DFT results

S4 Sb1 Tl3 [No. 217]
functional: r2SCAN+rVV10
density ρ: 6.36 g/cm^3
energy relative to competing phases: 27 meV/atom
atomization energy per atom: 3.13 eV atom⁻¹
expt.: S4 Sb1 Tl3 (P1): density = 6.45 g/cm³ (X-ray density, X-ray diffraction)